r2SCAN predicts that BeCN2 [I-42d, #122] has an ε_s of 6.5.
r2SCAN predicts that GaAl3P2Sb2 [P-4m2] (-1% uniaxial strain along [001]) has a length of lattice vector a of 4.133 angstrom, a c lattice constant of 11.44 angstrom, a density of 3.876 g/cm3, an average nearest-neighbor distance of 2.490 angstrom, a minimum distance from P to its nearest neighbors of 2.421 angstrom and a d_max from P to its first coordination shell of 2.429 angstrom.
r2SCAN+D3(BJ) predicts that HfSnTe4 [P3m1, #156] (remark: without LO-TO splitting) has a maximum zone-center phonon frequency (no LO-TO splitting) of 198 1/cm.
PBEsol gives BaLa2Hg3 [P4/mmm] a bulk modulus B_0 of 45 GPa.
PBEsol predicts that CdO5SiSn [C2/c, #15] (under uniaxial strain of -2.4% in the [001] direction) has an atomic volume of 12.0 A^3/atom.
HSE06 gives BaMg2S2Se [Immm, #71] (under uniaxial strain of +3% in the [001] direction) a computed bandgap of 2.72 eV.
PET-MAD-S 1.6 (machine-learned potential) gives H6NaOsY [F-43m, #216] a formation enthalpy of -0.56 eV/atom.
PBEsol gives LuOPZn [R-3m, #166] (under uniaxial strain of -2.4% in the [1-100] direction) an atomic volume of 15.2 A^3/atom.